Calculations on TiRuAgAl (F-43m) with PET-OMAD-S (machine-learned potential) yield a formation energy of -0.35 eV per atom.

With DFT (LDA), we obtain for HgBr (Fm-3m) a formation energy of -0.39 eV per atom. Measurements on Hg2Br2 (I4/mmm) find a formation enthalpy of -204.2 kJ/mol (single crystal, 298 K).

With PET-MAD-S 1.6 (machine-learned potential), we obtain for YCuF2Cl2 (P4mm) (remark: doubtful: it includes the strain energy of another functional's geometry) a formation energy of -2.56 eV per atom.

With PET-MAD-S 1.6 (machine-learned potential), we obtain for YSc2In2N5 (Imm2) a formation energy of -1.25 eV per atom.

With SevenNet-l3i5 (machine-learned potential), we obtain for Ba2SrZr3O9 (Pmm2) a formation energy of -3.22 eV per atom.

With DFT-r2SCAN, we obtain for Zn5HgS3Te3 (P3m1) a formation energy of -0.57 eV per atom.

Calculations on ordered Ta0.5Nb0.5Ru (I4/mmm) with PET-MAD-S 1.6 (machine-learned potential) (remark: doubtful: it relaxed to a cell whose proportions differ from the given one's by over 8%) yield a formation energy of -0.31 eV per atom.

Calculations on NbZrSi2O8 (I-4m2) with DFT-r2SCAN (remark: doubtful: it includes the strain energy of another functional's geometry) yield a formation energy of -3.12 eV per atom.

Calculations on InGa3Al2As6 (P3m1) with revPBE+D3(BJ) yield a formation energy of -0.26 eV per atom.

Calculations on LaP3O8 (Cm) with DFT-PBEsol yield a formation energy of -2.24 eV per atom.

Calculations on Ga2AlAs2Sb (I-4m2) with SCAN (remark: doubtful: it includes the strain energy of another functional's geometry) yield a formation energy of -0.35 eV per atom.

With DFT-PBEsol, we obtain for TaHf2WO8 (Cmm2) a formation energy of -2.79 eV per atom.